Calculated properties

DFT-r2SCAN gives tetragonal AlNb2Pt9 (P4/mmm, No. 123) a CIELAB lightness L* of 81, an a* of 0.00, a b* (CIELAB color) of -4 and a CIELAB chroma of 4.

DFT-r2SCAN predicts that orthorhombic CoNbNiRh (Pmmm, No. 47) has a reflectance (λ = 450 nm) of 66 %, a reflectance (λ = 550 nm) of 65 %, a reflectance (λ = 633 nm) of 66 % and a reflectance (λ = 650 nm) of 66 %.

r²SCAN+U gives monoclinic MnAsO4·H2O (C2/c, No. 15) a modulus of rigidity of 34.1 GPa, a Young's modulus of 86.7 GPa, a ν of 0.27, a D_calc of 3.66 g/cc, a K of 58.0 GPa and a universal elastic anisotropy (A_U) of 0.69.

DFT-r2SCAN gives Y4N2Te2Se (C2/m) a mean Bader charge on yttrium atoms of 1.94 e, a mean Bader charge on nitrogen atoms of -1.82 e, a mean Bader charge on tellurium atoms of -1.35 e and a mean Bader charge on selenium atoms of -1.41 e.

r²SCAN with spin–orbit coupling gives Cu2CdSnSeS3 (Cm) a r²SCAN bandgap including SOC of 0.22 eV.

DFT-r2SCAN gives cubic Ga4La3Ru4 (I-43m, No. 217) a 4s-projected electron count per Ga site in the occupied bands of 1.1, a mean energy of the filled gallium 4s states measured from the Fermi level of -6.60 eV, a 4p-projected electron count per Ga site in the occupied bands of 2.0 and a mean energy of the filled gallium 4p states measured from the Fermi level of -2.39 eV.

DFT-r2SCAN gives Sc4C2Bi (R-3m) a mean Bader charge on scandium atoms of 1.39 e, a mean Bader charge on carbon atoms of -2.32 e and a mean Bader charge on bismuth atoms of -0.90 e.

r²SCAN+rVV10 predicts that rhombohedral Cs3PdS2 (R-3c, No. 167) has a volume per atom of 39 Å³/atom.

DFT-r2SCAN predicts that ZrTiTa2 (F-43m) has a mean Bader charge on zirconium atoms of 0.84 e, a mean Bader charge on titanium atoms of 0.85 e and a mean Bader charge on tantalum atoms of -0.84 e.

DFT-r2SCAN gives tetragonal K4O4Os (I4/m, No. 87) a magnitude of the spin contribution to the osmium magnetic moment in the presence of SOC of 0.78 Bohr magnetons.

DFT-r2SCAN gives monoclinic Na2NpO6Sn (P2_1/c, No. 14) a CBM effective mass of 2.20 m₀.

r²SCAN+rVV10 predicts that beta-Ag2CdI4 (I-42m, No. 121) has a mean Bader charge on silver atoms of 0.33 e, a mean Bader charge on cadmium atoms of 0.82 e and a mean Bader charge on iodine atoms of -0.37 e.

DFT-HSE06 gives Sr2La2CuMnO8 (C2/m) a calculated minimum vertical gap between the valence and conduction bands of 1.60 eV.

r²SCAN with spin–orbit coupling gives monoclinic Al2Lu4O9 (P2_1/c, No. 14) a spin-orbit-induced spin splitting in the valence band of 0.00 meV, an α (VB spin splitting) of 0.00 eV Å, a SOC-induced conduction-band spin splitting of 0.00 meV and a k-linear conduction-band spin-splitting coefficient of 0.00 eV Å.

DFT-r2SCAN gives orthorhombic NbPtRhV (Pmmm, No. 47) a density of states at the Fermi energy including spin-orbit interaction of 0.63 per eV per atom and an atomisation energy per atom including spin-orbit effects of 5.92 eV/atom.

DFT-r2SCAN gives rhombohedral C2OSc4 (R-3m, No. 166) (remark: elastically unstable) an elastic modulus c11 of 267 GPa, an elastic modulus c12 of 71.8 GPa, an elastic modulus c13 of 29.9 GPa, an elastic modulus c33 of 202 GPa, an elastic modulus c44 of -13.1 GPa and an elastic modulus c14 of 2.1 GPa.